## BaCa4Pt2In (space group I4/mcm), pair: Ba Ca
a learned potential, in random cells that it relaxed and DFT didn't results
ordering energy by a learned potential, in cells that it relaxed and DFT didn't: -21 meV per atom

## La2Cu2Te3Se (space group P21), pair: Se Te
a learned potential, in random cells that it relaxed and DFT didn't results
ordering energy by a learned potential, in cells that it relaxed and DFT didn't: 17 meV per atom

## CoNiSi2 (space group P21), pair: Co Ni
a learned potential, in random cells that it relaxed and DFT didn't results
ordering energy by a learned potential, in cells that it relaxed and DFT didn't: 2 meV per atom

## LuP2O2N3 (space group P21/c), pair: N O
a learned potential, in random cells that it relaxed and DFT didn't results
ordering energy by a learned potential, in cells that it relaxed and DFT didn't: 261 meV per atom

## MgHfB4 (space group P6/mmm), pair: Hf Mg
a learned potential, in random cells that it relaxed and DFT didn't results
ordering energy by a learned potential, in cells that it relaxed and DFT didn't: -1 meV per atom

## Cr2Ti2O7 (space group P21/c), pair: Cr Ti
a learned potential, in random cells that it relaxed and DFT didn't results
ordering energy by a learned potential, in cells that it relaxed and DFT didn't: 4 meV per atom

## Li2Mg2W2O9 (space group P3c1), pair: Li Mg
a learned potential, in random cells that it relaxed and DFT didn't results
ordering energy by a learned potential, in cells that it relaxed and DFT didn't: 4 meV per atom

## Hf2ZrTi2Os5Ir5Al5 (space group C2), pair: Ir Os
a learned potential, in random cells that it relaxed and DFT didn't results
ordering energy by a learned potential, in cells that it relaxed and DFT didn't: 6 meV per atom

## Cd4Te3Se (space group I-42m), pair: Se Te
a learned potential, in random cells that it relaxed and DFT didn't results
ordering energy by a learned potential, in cells that it relaxed and DFT didn't: 2 meV per atom